formula, space group, case, functional, remark, result
an O vacancy in a stack of monoclinic ZrO2(010) between TiN(001) electrodes with 5.5 more O per nm², -, "9.7 Å from the electrode's outer plane at interface 2, in the monoclinic ZrO2, at a site bonded to 4 Zr, 9.2×10¹³ per cm²", DFT (r2SCAN), one site in one model; not checked against measurements, "E_f at the electrode's EF (O₂ molecule reference) 6.37 eV; ΔE for O scavenging from this site into an inner N site of the electrode, displaced N towards or into the interface (negative if favourable) 5.51 eV; energy cost of moving oxygen from this site into an existing nitrogen vacancy in the electrode (negative when favourable) 1.52 eV; O transfer energy from this site to the nearer interface (negative = favourable) 4.50 eV"
LaPtGe, No. 109, geometry optimized at the r²SCAN level, PBEsol + Boltzmann transport with a constant mean free path, not checked against measurements, "transverse orbital magnetoresistance ratio averaged over three axes for field times mean free path of 100 T nm 1.4 %; transverse orbital magnetoresistance ratio averaged over three axes for field times mean free path of 1000 T nm 42 %; longitudinal orbital MR (three-axis average, field × mean free path = 100 T nm) 0.35 %; longitudinal orbital MR (three-axis average, field × mean free path = 1000 T nm) 9.3 %"
amorphous HfO2 with 6.7 OH per nm², -, "trichloro(cyclopentadienyl)hafnium adsorbed on a full inhibitor layer of (dimethylamino)trimethylsilane (bound by SiMe3(NMe2) + H* → SiC3H9* + C2H7N; 2.5 per nm²), 1.19 nm² cell", transition-state theory on rev-vdW-DF2//r2SCAN+rVV10, not checked against measurements; one patch of a glass that a learned potential made; with estimated vibrations, "Arrhenius activation energy of molecular desorption at 250 °C 0.52 eV; 150 °C rate constant for desorption as the intact molecule, as log10(k/s⁻¹) 11.5; 250 °C rate constant for desorption as the intact molecule, as log10(k/s⁻¹) 12.7"
gaseous Cr(CO)6, -, -, PBE0-D3(BJ), -, "R(Cr-C), central atom-ligand 1.891 Å; partial charge on the central Cr from IAO population analysis 0.31 e; net atomic charge of the central chromium atom by Bader partitioning 1.17 e"
iridium(IV) oxide, No. 136, "ruthenium diffusing by the vacancy mechanism, substitutional on the Ir site, paired with V_Ir", PBEsol on r2SCAN geometries, -, magnetic moment of Ru in the lowest-energy state 0.0 Bohr magnetons
gaseous SrH⁺, -, "singlet, cation of: strontium monohydride", ωB97X-D3(BJ), -, strontium–hydrogen distance 2.028 Å
titanium disilicide, No. 70, "phosphorus trapped by the titanium vacancy, P with 7 Si and 4 Ti neighbors, one Si having left its site to become an antisite on the Ti sublattice", DFT (r2SCAN), -, q_Bader(P) -1.15 e; QTAIM atomic basin volume of P 17.8 Å^3
diamond cubic elemental silicon, -, "nitrogen-bismuth pair (Nᵢ–Bi_Si), charge 0, Cs symmetry, local vibrational mode: the highest of 3", DFT (r2SCAN), -, harmonic wavenumber ν̃ 1022 cm^-1; harmonic wavenumber for a supercell of 64 lattice sites with single-k-point sampling 1030 cm^-1; localised-mode wavenumber in the harmonic approximation for ¹⁵N rather than ¹⁴N on the defect's N site 995 cm^-1